Simulation summary

| Formula | System | Theory | Remark | Result |
|---|---|---|---|---|
| aqueous oxidation of the Si-H bond of Si-H on the dimer of a nine-atom cage cut from Si(100) and capped with H (a cluster model of silicon) by peracetic acid with HF | 1 mol dm⁻³ preassociated etchant, 3 further water molecules treated explicitly, oxidation in one elementary step | LC-ωPBE-D3(BJ)/SMD//B3LYP-D4 | this method missed its lab check | Gibbs energy of the reactant complex relative to the separated reactants (25 °C) 16.9 kJ/mol; Gibbs energy of the transition state relative to the separated reactants (Si-O forms, H-O forms, Si-H breaks, O-O breaks and 4 H transfers, 25 °C) 149.3 kJ/mol; Gibbs energy of the product complex relative to the separated reactants (25 °C) -392.6 kJ/mol |
| the aqueous oxidation of the Ge-Ge bond of GeH2(GeH3)-GeH3 (a cluster model of germanium) by HO2⁻ | no further explicit waters, etchant at 1 mol/L, one-step oxidation | r²SCAN-D4/SMD//B3LYP-D4 | this method missed its lab check; with so few waters the separated reactants lie too high, so the etchant seems too reactive | Gibbs energy of the reactant complex relative to the separated reactants (25 °C) 22.7 kJ/mol; Gibbs energy of the transition state relative to the separated reactants (2 Ge-O bonds form, Ge-Ge breaks and O-O breaks, 25 °C) 44.7 kJ/mol; Gibbs energy of the product complex relative to the separated reactants (25 °C) -330.7 kJ/mol |
| the aqueous oxidation of the Si-Si bond of SiH(NH2)2-SiH3 (a cluster model of silicon-rich nitride) by HO2⁻ | 3 further explicit waters, etchant at 1 mol/L, multistep oxidation | DLPNO-CCSD(T)/CBS//B3LYP-D4 plus ωB97M-V/SMD solvation | this method missed its lab check | Gibbs energy of the reactant complex relative to the separated reactants (25 °C) 18.2 kJ/mol; Gibbs energy of the first transition state relative to the separated reactants (Si-O forms, 25 °C) 31.3 kJ/mol; Gibbs energy of the intermediate relative to the separated reactants (adduct, 25 °C) 4.5 kJ/mol; Gibbs energy of the second transition state relative to the separated reactants (Si-O forms, Si-Si breaks and O-O breaks, 25 °C) 22.5 kJ/mol; Gibbs energy of the product complex relative to the separated reactants (25 °C) -559.5 kJ/mol |
| wet-etch step in which HF in water breaks the Si-O bond of the SiO₂ cluster model SiF₃-OSi(OH)₃ | extra explicit waters: 6, etchant: 1 M, mechanism: associative | LC-ωPBE-D3(BJ)/SMD//B3LYP-D4 | this method missed its lab check | Gibbs energy of the reactant complex relative to the separated reactants (25 °C) 17.3 kJ/mol; Gibbs energy of the first transition state relative to the separated reactants (Si-F forms and H transfer, 25 °C) 29.7 kJ/mol; Gibbs energy of the first intermediate relative to the separated reactants (adduct, 25 °C) -13.2 kJ/mol; Gibbs energy of the second transition state relative to the separated reactants (Si-O forms, 25 °C) 11.2 kJ/mol; Gibbs energy of the second intermediate relative to the separated reactants (adduct, 25 °C) -8.5 kJ/mol; Gibbs energy of the third transition state relative to the separated reactants (H transfer, 25 °C) -8.3 kJ/mol |
| Si-Si back-bond oxidation of edge SiHF-Si on an H-saturated Si10 cluster mimicking a (100) silicon face, by H₂O₂ and HF in water | stepwise oxidation mechanism, with 3 additional explicit waters, etchant as a preformed complex at 1 M | ωB97M-V/SMD//B3LYP-D4 | this method missed its lab check | Gibbs energy of the reactant complex relative to the separated reactants (25 °C) 21.5 kJ/mol; Gibbs energy of the first transition state relative to the separated reactants (Si-O forms and H transfer, 25 °C) 45.1 kJ/mol; Gibbs energy of the intermediate relative to the separated reactants (adduct, 25 °C) 43.0 kJ/mol; Gibbs energy of the second transition state relative to the separated reactants (Si-O forms, Si-Si breaks, O-O breaks and H transfer, 25 °C) 69.7 kJ/mol; Gibbs energy of the product complex relative to the separated reactants (25 °C) -477.9 kJ/mol |
| Si–N bond-breaking reaction between OH⁻ and SiF₂-NH in the Si3N4 model ring SiF₂NH(SiH₂NH)₃ under aqueous conditions | extra explicit waters: 3, etchant: 1 M, mechanism: associative | LC-ωPBE-D3(BJ)/SMD//B3LYP-D4 | this method missed its lab check | Gibbs energy of the reactant complex relative to the separated reactants (25 °C) 33.0 kJ/mol; Gibbs energy of the first transition state relative to the separated reactants (Si-O forms, 25 °C) 50.4 kJ/mol; Gibbs energy of the first intermediate relative to the separated reactants (adduct, 25 °C) 36.8 kJ/mol; Gibbs energy of the second intermediate relative to the separated reactants (adduct, 25 °C) -40.7 kJ/mol; Gibbs energy of the third intermediate relative to the separated reactants (adduct, 25 °C) 10.9 kJ/mol; Gibbs energy of the fourth transition state relative to the separated reactants (Si-N breaks and H transfer, 25 °C) 17.7 kJ/mol |
| the aqueous cleavage of the Si-C bond of SiF3-CH=CH2 (a cluster model of a low-k film, as made or after a plasma) by OH⁻ | 3 further explicit waters, etchant at 1 mol/L, associative path | r²SCAN-D4/SMD//B3LYP-D4 | this method missed its lab check | Gibbs energy of the reactant complex relative to the separated reactants (25 °C) 31.0 kJ/mol; Gibbs energy of the first intermediate relative to the separated reactants (adduct, 25 °C) -56.5 kJ/mol; Gibbs energy of the second transition state relative to the separated reactants (Si-O forms, 25 °C) -15.6 kJ/mol; Gibbs energy of the second intermediate relative to the separated reactants (adduct, 25 °C) -16.8 kJ/mol; Gibbs energy of the third transition state relative to the separated reactants (Si-C breaks and H transfer, 25 °C) 54.9 kJ/mol; Gibbs energy of the product complex relative to the separated reactants (25 °C) -150.6 kJ/mol |
| wet-etch step in which HCl in water breaks the Al-N bond of the AlN cluster model AlCl₂(H₂O)-NH₂ | 3 extra explicit H2O, [preassociated etchant] = 1 M, via initial coordination of the entering group to the metal | LC-ωPBE-D3(BJ)/SMD//B3LYP-D4 | this method missed its lab check; includes the metal's uptake of water; the metal may hold too few waters | Gibbs energy of the reactant complex relative to the separated reactants (25 °C) -44.1 kJ/mol; Gibbs energy of the first transition state relative to the separated reactants (Al-Cl forms, 25 °C) 0.7 kJ/mol; Gibbs energy of the intermediate relative to the separated reactants (with the bond whole and a new group other than water on the metal, 25 °C) -20.5 kJ/mol; Gibbs energy of the second transition state relative to the separated reactants (Al-N breaks and H transfer, 25 °C) 41.0 kJ/mol; Gibbs energy of the product complex relative to the separated reactants (25 °C) -25.0 kJ/mol |
| hydrolysis of the Si–N bond in the silicon nitride cluster model SiF₃-NHSiH₃ by water in aqueous solution | associative reaction in pure water with 6 more waters included explicitly | r²SCAN-D4/SMD//B3LYP-D4 | this method missed its lab check | Gibbs energy of the reactant complex relative to the separated reactants (25 °C) 21.4 kJ/mol; Gibbs energy of the first intermediate relative to the separated reactants (adduct, 25 °C) -7.1 kJ/mol; Gibbs energy of the second transition state relative to the separated reactants (H transfer, 25 °C) -7.1 kJ/mol; Gibbs energy of the second intermediate relative to the separated reactants (adduct, 25 °C) -24.5 kJ/mol; Gibbs energy of the product complex relative to the separated reactants (25 °C) -50.9 kJ/mol |
| the aqueous cleavage of the Al-O bond of AlF2(H2O)-OAl(OH)2(H2O) (a cluster model of Al2O3) by acid hydrolysis with H3O⁺ | 3 further explicit waters, etchant at 1 mol/L, hydrolysis | ωB97M-V/SMD//B3LYP-D4 | this method missed its lab check; includes the metal's uptake of water; the metal may hold too few waters; forms with a further bridge, which can be much lower, were left out | Gibbs energy of the reactant complex relative to the separated reactants (25 °C) -51.1 kJ/mol; Gibbs energy of the transition state relative to the separated reactants (Al-O breaks, 25 °C) -8.9 kJ/mol; Gibbs energy of the product complex relative to the separated reactants (25 °C) -34.5 kJ/mol |
| aqueous Si(GeH₃)(OH)F-GeH₃ + OH⁻ reaction (Si–Ge cleavage, SiGe cluster model) | extra explicit waters: 3, etchant: 1 M, mechanism: associative | r²SCAN-D4/SMD//B3LYP-D4 | this method missed its lab check | Gibbs energy of the reactant complex relative to the separated reactants (25 °C) -26.7 kJ/mol; Gibbs energy of the first transition state relative to the separated reactants (Si-O forms and 2 H transfers, 25 °C) 12.8 kJ/mol; Gibbs energy of the first intermediate relative to the separated reactants (adduct, 25 °C) -21.8 kJ/mol; Gibbs energy of the second transition state relative to the separated reactants (Si-Ge breaks, 25 °C) -19.1 kJ/mol; Gibbs energy of the second intermediate relative to the separated reactants (with the bond broken and a new group on the center, 25 °C) -49.3 kJ/mol; Gibbs energy of the third transition state relative to the separated reactants (H transfer, 25 °C) -52.7 kJ/mol |
| aqueous cleavage of the Sn-O bond of Sn(CH3)2(OH)-OSn(OH)2CH3 (a cluster model of a tin-oxo resist) by H2O2 (keeping its O-O bond) | plus 3 explicit H2O, etchant conc. 1 M, route beginning with attachment of the incoming group to the metal | PBE0-D3(BJ)/SMD//B3LYP-D4 | this method missed its lab check; includes the metal's uptake of water; the metal may hold too few waters; forms with a further bridge, which can be much lower, were left out | Gibbs energy of the reactant complex relative to the separated reactants (25 °C) -2.5 kJ/mol; Gibbs energy of the first transition state relative to the separated reactants (Sn-O forms and H transfer, 25 °C) 17.4 kJ/mol; Gibbs energy of the intermediate relative to the separated reactants (with the bond whole and a new group other than water on the metal, 25 °C) -3.6 kJ/mol; Gibbs energy of the product complex relative to the separated reactants (25 °C) 2.0 kJ/mol |
| the aqueous cleavage of the B-O bond of B(OH)2-OSi(OH)3 (a cluster model of borosilicate glass) by F⁻ | no further explicit waters, etchant at 1 mol/L, associative path | DLPNO-CCSD(T)/CBS//B3LYP-D4 plus ωB97M-V/SMD solvation | this method missed its lab check; with so few waters the separated reactants lie too high, so the etchant seems too reactive | Gibbs energy of the reactant complex relative to the separated reactants (25 °C) -63.3 kJ/mol; Gibbs energy of the first transition state relative to the separated reactants (B-F forms, 25 °C) -26.9 kJ/mol; Gibbs energy of the intermediate relative to the separated reactants (adduct, 25 °C) -73.1 kJ/mol; Gibbs energy of the second transition state relative to the separated reactants (B-O breaks, 25 °C) 9.9 kJ/mol; Gibbs energy of the product complex relative to the separated reactants (25 °C) -36.0 kJ/mol |
| hydrolytic Si–N scission mediated by aqueous NH₃ in a Si(NHSiH₃)₂(NH₂)-NHSiH₃ cluster representing silicon nitride | extra explicit waters: 3, etchant: 1 M, mechanism: associative | ωB97M-V/C-PCM//B3LYP-D4 | this method missed its lab check | Gibbs energy of the reactant complex relative to the separated reactants (25 °C) 24.7 kJ/mol; Gibbs energy of the first transition state relative to the separated reactants (Si-O forms and H transfer, 25 °C) 74.8 kJ/mol; Gibbs energy of the first intermediate relative to the separated reactants (adduct, 25 °C) 71.5 kJ/mol; Gibbs energy of the second transition state relative to the separated reactants (H transfer, 25 °C) 82.5 kJ/mol; Gibbs energy of the second intermediate relative to the separated reactants (adduct, 25 °C) 22.6 kJ/mol; Gibbs energy of the third transition state relative to the separated reactants (H transfer, 25 °C) 72.4 kJ/mol |
| SiH(OH)₂-NHSiH₃ + N(CH₃)₄⁺/OH⁻ reaction in water (Si–N cleavage, silicon nitride cluster model) | extra explicit H2O: 3, etchant: 1 mol/L, preassociated, mechanism: associative | PBE0-D3(BJ)/SMD//B3LYP-D4 | this method missed its lab check | Gibbs energy of the reactant complex relative to the separated reactants (25 °C) -22.2 kJ/mol; Gibbs energy of the first transition state relative to the separated reactants (Si-O forms, 25 °C) 34.7 kJ/mol; Gibbs energy of the intermediate relative to the separated reactants (adduct, 25 °C) 4.1 kJ/mol; Gibbs energy of the second transition state relative to the separated reactants (Si-N breaks and 2 H transfers, 25 °C) 36.7 kJ/mol; Gibbs energy of the product complex relative to the separated reactants (25 °C) -42.8 kJ/mol |
| Si-Si bond cleavage in SiH(OSiH₃)₂-SiH₃ (a cluster model of the native oxide on silicon) by NH₂O⁻ in aqueous solution | extra explicit waters: 3, etchant: 1 M, mechanism: associative | ωB97M-V/C-PCM//B3LYP-D4 | this method missed its lab check | Gibbs energy of the reactant complex relative to the separated reactants (25 °C) 26.2 kJ/mol; Gibbs energy of the first intermediate relative to the separated reactants (adduct, 25 °C) -25.8 kJ/mol; Gibbs energy of the second transition state relative to the separated reactants (Si-Si breaks, 25 °C) -3.1 kJ/mol; Gibbs energy of the second intermediate relative to the separated reactants (with the bond broken and a new group on the center, 25 °C) -19.6 kJ/mol; Gibbs energy of the third transition state relative to the separated reactants (H transfer, 25 °C) 3.9 kJ/mol; Gibbs energy of the product complex relative to the separated reactants (25 °C) -133.7 kJ/mol |